* NbW3C2N2 [Pmm2]: PET-MAD-S 1.6 (machine-learned potential) (remark: without LO-TO splitting) highest zone-center phonon 647 cm-1
* Si2N2O (disilicon dinitride oxide) [Cmc21], biaxially strained by +3% in the (001) plane: LDA (remark: without LO-TO splitting) highest zone-center phonon 1012 cm-1
* Cu2IrGa [Fm-3m]: PET-OMat-S (machine-learned potential) (remark: without LO-TO splitting) highest zone-center phonon 206 cm-1
* Ba2OsAlO6 [Fm-3m]: GGA-PBEsol (remark: not the ground state; without LO-TO splitting) highest zone-center phonon 756 cm-1